With HISS+SOC, we obtain for ordered GaP0.2As0.2Sb0.6 (space group Imm2) (under 1 GPa) a V/N of 24.9 Å³ per atom.
Calculations on Ba2Sb2O2Te3 (space group C2/m) with r²SCAN-L yield a V/N of 29.9 Å³ per atom.
Calculations on ordered Cd0.4Hg0.4Zn0.2S (space group I-4m2) (biaxially strained by -0.5% in the (001) plane) with HSE06 yield a V/N of 24.4 Å³ per atom.
Calculations on ordered Ge0.25Sn0.625Si0.125 (space group Cmm2) (biaxially strained by -1.5% in the (001) plane) with SevenNet-0 (machine-learned potential) yield a V/N of 32.2 Å³ per atom.